Computed values

Mg3AlGaSe6 (R3m) was studied in r2SCAN+D3(BJ), where its volume equals 24.1 Å3/atom.

Experiment gives unstrained CaF2 (Fm-3m) a band gap of 12.1 eV (bulk). Within hybrid DFT (HSE06), CaF2 (Fm-3m) (uniaxial strain ∥ [111]: -0.75%) is found to have a computed band gap of 9.42 eV.

Ag2GeTe2Se (Cmc21) was studied in hybrid DFT (HSE06), where its computed band gap equals 0.62 eV.

Within DFT (r2SCAN), LaY2Cu (P4mm) is found to have a DOS within ~0.2 eV of EF of 1.462 states/eV per atom.

Within DFT (r2SCAN), Zn3Ge (Pm-3m) is found to have a computed band gap of 0.00 eV.

Sc7InO12 (Pm) was studied in hybrid DFT (HSE06), where its computed minimum direct band gap equals 4.305 eV.

HfRh6Ga (P4/mmm) was studied in DFT (PBEsol), where its electron-phonon resistivity at 300 K equals 23.2 μΩ-cm.

CdHg6S7 (R3m) was studied in PBEsol0, where its computed band gap equals 1.06 eV.

LiFeF6 (P312) was studied in PBEsol+U, where its lowest optical-branch frequency at the BZ center (negative for an imaginary mode) equals 94.33 cm-1.

WV4C5 (P-6m2) was studied in AM05 (remark: doubtful: it includes the strain energy of another functional's geometry), where its formation energy per atom equals -0.17 eV per atom.

Within PET-OMAD-S (machine-learned potential), zinc blende CdS (uniaxial strain ∥ [001]: -2%) is found to have an elastic strain energy of 0.732 meV/atom and a uniaxial normal stress (compression negative) of -0.471 GPa.

SrMgNBr (R-3m) was studied in hybrid DFT (HSE06), where its computed band gap equals 3.07 eV.

Ni2InSn (P6_3/mmc) was studied in DFT (r2SCAN), where its DOS within ~0.2 eV of EF equals 0.337 states/eV per atom.

MoSTe (Cm) (uniaxial strain ∥ [010]: +1.5%) was studied in rVV10 (remark: without LO-TO splitting), where its highest phonon wavenumber at q = 0 (without LO–TO splitting) equals 383 cm-1.

Within vdW-DF2, KYSeS (C2/m) is found to have a volume of 29.4 Å3/atom.

Within mBEEF, Zr4NiCu (I422) is found to have a computed band gap of 0.00 eV.